## TaC (tantalum carbide) in Fm-3m, #225, Ar at a vacancy trap on the C sublattice
RPBE on rescaled r2SCAN geometries results
remark: not checked against measurements; the small cell strains the interstitial, raising its energy
log10 of the vacancies per host atom needed to trap half of the Ar (100 °C): -62.3
log10 of the vacancies per host atom needed to trap half of the Ar (400 °C): -34.1
log10 of the vacancies per host atom needed to trap half of the Ar (800 °C): -21.0

## RuO2 (ruthenium(IV) oxide) in P4_2/mnm, #136, Ar at a vacancy trap on the O sublattice
PBEsol on rescaled r2SCAN geometries results
remark: not checked against measurements; run without spin, though r2SCAN would give the crystal moments; the small cell strains the interstitial, raising its energy
log10 of the vacancies per host atom needed to trap half of the Ar (100 °C): -68.8
log10 of the vacancies per host atom needed to trap half of the Ar (400 °C): -38.2
log10 of the vacancies per host atom needed to trap half of the Ar (800 °C): -24.0

## AlTi2C in P6_3/mmc, #194, Ar at a vacancy trap on the Ti sublattice
PBEsol on rescaled r2SCAN geometries results
remark: not checked against measurements; the lone vacancy reconstructs, with one Al atom moved from its own site to a site of Ti
log10 of the vacancies per host atom needed to trap half of the Ar (100 °C): -52.2
log10 of the vacancies per host atom needed to trap half of the Ar (400 °C): -29.4
log10 of the vacancies per host atom needed to trap half of the Ar (800 °C): -18.8

## HfN (hafnium nitride) in Fm-3m, #225, Ar at a vacancy trap on the Hf sublattice
r2SCAN+rVV10 on rescaled r2SCAN geometries results
remark: not checked against measurements; the small cell strains the interstitial, raising its energy
log10 of the vacancies per host atom needed to trap half of the Ar (100 °C): -110.4
log10 of the vacancies per host atom needed to trap half of the Ar (400 °C): -61.0
log10 of the vacancies per host atom needed to trap half of the Ar (800 °C): -38.1